DFT results

When tetragonal La₃Ga (I4/mmm, tetragonal) is calculated with DFT (PBEsol), the density ρ is 7.225 g/cc, the average distance from each atom to its closest neighbor is 3.367 Å, the cell length a is 4.762 Å, the length of lattice vector c is 9.860 Å and the mean bond length between the Ga site and its 12 nearest neighbours is 3.407 Å.
In experiments on MgGeO3 (ilmenite, R-3), the density is 4.97 g/cm³. When orthorhombic perovskite MgGeO₃ is calculated with r2SCAN meta-GGA, the density ρ is 5.252 g/cc, the average distance from each atom to its closest neighbor is 1.919 Å, the cell length a is 5.130 Å, the lattice parameter b is 7.228 Å, the length of lattice vector c is 4.943 Å and the mean bond length between the Ge site and its 6 nearest neighbours is 1.898 Å.
We ran r2SCAN meta-GGA on rhombohedral HgPb₃STe₃ (R3m, rhombohedral) and found that its density ρ is 6.307 g/cc, its average distance from each atom to its closest neighbor is 2.924 Å, its cell length a is 4.528 Å, its length of lattice vector c is 55.03 Å and its mean bond length between the Pb site and its 4 nearest neighbours is 3.084 Å.
We ran r2SCAN meta-GGA on KB2BiO6 (R-3) and found that its density ρ is 4.513 g/cc, its average distance from each atom to its closest neighbor is 1.583 Å, its cell length a is 4.990 Å, its length of lattice vector c is 18.72 Å and its mean bond length between the Bi site and its 6 nearest neighbours is 2.107 Å.
We ran r2SCAN meta-GGA on monoclinic Sr₄CdSnP₂As₂ (Pm, monoclinic) and found that its density ρ is 4.341 g/cc, its average distance from each atom to its closest neighbor is 2.747 Å, its cell length a is 7.787 Å, its lattice parameter b is 4.328 Å, its length of lattice vector c is 9.607 Å and its cell angle beta (conventional cell) is 110.4 °.
When monoclinic Li₂ZnSnSTe₃ (Cm, monoclinic) is calculated with r2SCAN meta-GGA, the density ρ is 4.490 g/cc, the average distance from each atom to its closest neighbor is 2.504 Å, the cell length a is 8.354 Å, the lattice parameter b is 8.612 Å, the length of lattice vector c is 7.541 Å and the cell angle beta (conventional cell) is 123.3 °.
When rhombohedral BeCuSb (R3̄m, rhombohedral) is calculated with r2SCAN meta-GGA, the density ρ is 6.199 g/cc, the average distance from each atom to its closest neighbor is 2.389 Å, the cell length a is 3.956 Å, the length of lattice vector c is 23.04 Å and the mean bond length between the Sb site and its 8 nearest neighbours is 2.855 Å.
When cubic Ca₂CdTeO₆ (Fm3̄m, cubic) is calculated with HSE06 hybrid DFT, the density ρ is 5.136 g/cc, the average distance from each atom to its closest neighbor is 2.116 Å, the cell length a is 8.134 Å and the mean bond length between the Ca site and its 12 nearest neighbours is 2.880 Å.
When cubic Ti₄O (Pm3̄m, cubic) is calculated with r2SCAN meta-GGA, the density ρ is 4.830 g/cc, the average distance from each atom to its closest neighbor is 2.245 Å, the cell length a is 4.147 Å and the mean radius of the first coordination shell around the titanium site is 2.646 Å.
When orthorhombic RuRhAu₂ (F222, orthorhombic) is calculated with DFT (PBEsol), the density ρ is 16.43 g/cc, the average distance from each atom to its closest neighbor is 2.770 Å, the mean separation ⟨d⟩ between rhodium and its 12 closest neighbors is 2.775 Å and the mean separation ⟨d⟩ between ruthenium and its 12 closest neighbors is 2.775 Å.
When CaMgIn (P4/nmm) is calculated with r2SCAN meta-GGA, the density ρ is 3.561 g/cc, the average distance from each atom to its closest neighbor is 3.111 Å, the cell length a is 4.488 Å, the length of lattice vector c is 8.298 Å and the mean bond length between the In site and its 9 nearest neighbours is 3.181 Å.
When RbBaAs (P4/nmm) is calculated with r2SCAN meta-GGA, the density ρ is 3.750 g/cc, the average distance from each atom to its closest neighbor is 3.447 Å, the cell length a is 5.703 Å, the length of lattice vector c is 8.108 Å and the mean bond length between the As site and its 8 nearest neighbours is 3.508 Å.
When monoclinic Ga₄Sn₃GeSe₄ (Cm, monoclinic) is calculated with rVV10, the density ρ is 4.929 g/cc, the average distance from each atom to its closest neighbor is 2.590 Å, the cell length a is 23.26 Å, the lattice parameter b is 4.134 Å, the length of lattice vector c is 7.210 Å and the cell angle beta (conventional cell) is 95.81 °.
When monoclinic Mg₄ZnCdS₆ (C2/m, monoclinic) is calculated with DFT (PBEsol), the density ρ is 3.684 g/cc, the average distance from each atom to its closest neighbor is 2.578 Å, the cell length a is 19.05 Å, the lattice parameter b is 3.678 Å, the length of lattice vector c is 6.378 Å and the cell angle beta (conventional cell) is 109.5 °.
When ScCoPtAg (Pmmm) is calculated with r2SCAN meta-GGA, the density ρ is 10.83 g/cc, the average distance from each atom to its closest neighbor is 2.793 Å, the mean separation ⟨d⟩ between platinum and its 12 closest neighbors is 2.804 Å and the mean separation ⟨d⟩ between cobalt and its 12 closest neighbors is 2.804 Å.
We ran HSE06 hybrid DFT on monoclinic SrZnSeO₅ (C2/c, monoclinic) and found that its density ρ is 5.267 g/cc, its average distance from each atom to its closest neighbor is 1.892 Å, its cell length a is 6.562 Å, its lattice parameter b is 9.181 Å, its length of lattice vector c is 7.085 Å and its cell angle beta (conventional cell) is 112.8 °.
We ran r2SCAN meta-GGA on monoclinic Rb₄RhO₄ (C2/m, monoclinic) and found that its density ρ is 4.439 g/cc, its average distance from each atom to its closest neighbor is 2.313 Å, its cell length a is 9.604 Å, its lattice parameter b is 6.513 Å, its length of lattice vector c is 6.327 Å and its cell angle beta (conventional cell) is 105.9 °.
We ran r2SCAN meta-GGA on tetragonal Mo₃Al₂ (P4/mbm, tetragonal) and found that its density ρ is 7.474 g/cc, its average distance from each atom to its closest neighbor is 2.530 Å, its cell length a is 6.740 Å, its length of lattice vector c is 3.344 Å and its mean radius of the first coordination shell around the molybdenum site is 2.615 Å.
When monoclinic InGaAl₂Sb₄ (C2/m, monoclinic) is calculated with DFT (PBEsol), the density ρ is 6.220 g/cc, the average distance from each atom to its closest neighbor is 2.861 Å, the cell length a is 13.90 Å, the lattice parameter b is 4.053 Å, the length of lattice vector c is 6.965 Å and the cell angle beta (conventional cell) is 99.27 °.
We ran r2SCAN meta-GGA on tetragonal ZnCdTe₂ (P4̄m2, tetragonal) (m/n superlattice, m = 1, n = 1) and found that its density ρ is 5.655 g/cc, its average distance from each atom to its closest neighbor is 2.708 Å, its cell length a is 4.462 Å, its length of lattice vector c is 6.387 Å, its mean separation ⟨d⟩ between cadmium and its 4 closest neighbors is 2.821 Å and its mean separation ⟨d⟩ between zinc and its 4 closest neighbors is 2.670 Å.
We ran r2SCAN meta-GGA on MoFeCoSi (F-43m) and found that its density ρ is 8.265 g/cc, its average distance from each atom to its closest neighbor is 2.498 Å, its cell length a is 5.768 Å and its mean bond length between the Mo site and its 8 nearest neighbours is 2.498 Å.
When monoclinic Ba₂SeS₅ (C2, monoclinic) is calculated with r2SCAN meta-GGA, the density ρ is 3.656 g/cc, the average distance from each atom to its closest neighbor is 2.402 Å, the cell length a is 8.499 Å, the lattice parameter b is 7.690 Å, the length of lattice vector c is 7.142 Å and the cell angle beta (conventional cell) is 90.21 °.
When Y4AlGaN6 (C2/m) is calculated with r2SCAN meta-GGA, the density ρ is 5.745 g/cc, the average distance from each atom to its closest neighbor is 2.229 Å, the cell length a is 5.847 Å, the lattice parameter b is 9.767 Å, the length of lattice vector c is 5.849 Å and the cell angle beta (conventional cell) is 111.8 °.
In the lab, unstrained ScN (B1, Fm-3m) shows a density of 4.21 g/cm³. We ran r2SCAN meta-GGA on rock-salt ScN (Fm-3m) (-1.5% biaxial strain in the (110) plane) and found that its density ρ is 4.405 g/cc, its average distance from each atom to its closest neighbor is 2.215 Å, its smallest first-neighbour distance of scandium is 2.215 Å, its longest Sc–neighbour distance in the first coordination sphere is 2.240 Å and its strain along the (110) plane normal is 0.696 %.